Computed values

We ran HSE06 on AlB2BiO6 [C2] and found that its calculated least direct gap is 5.94 eV and its density is 4.09 g/cm³.

When S4Sc2Sr [Pnma] is calculated with r²SCAN, the calculated least direct gap is 1.72 eV.

When F4SbTl [P2_1/m] is calculated with HSE06, the calculated least direct gap is 5.32 eV, the density is 5.30 g/cm³ and the energy above competing phases is 14 meV/atom.

When Ba2CaO9Ti3 [Pmm2] is calculated with HSE06, the calculated least direct gap is 4.00 eV.

We ran PBEsol on MgP4SrZn4 [P2/m] and found that its calculated least direct gap is 0.42 eV.

We ran HSE06 on GaLiMgO6Te [R3] and found that its calculated least direct gap is 4.31 eV, its density is 5.41 g/cm³ and its energy above competing phases is 44 meV/atom.

We ran HSE06 on PbTeO3 [R3m] and found that its calculated least direct gap is 2.76 eV, its density is 6.18 g/cm³ and its energy above competing phases is 47 meV/atom. When PbTeO3 (cubic) is measured, the density is 7.39 g/cm³ (directly measured density).

When Mn4NiS5 [I4/m] is calculated with HSE06, the calculated least direct gap is 2.31 eV.

When AsRbS2 [C2/c] is calculated with HSE06, the calculated least direct gap is 2.76 eV.

When CaCuInP2 [P3m1] is calculated with HSE06, the calculated least direct gap is 0.65 eV and the density is 4.46 g/cm³.

When BaBeS2 [I-4m2] is calculated with HSE06, the calculated least direct gap is 2.29 eV.

When AsCrO4 [Cmmm] is calculated with HSE06, the calculated least direct gap is 3.28 eV.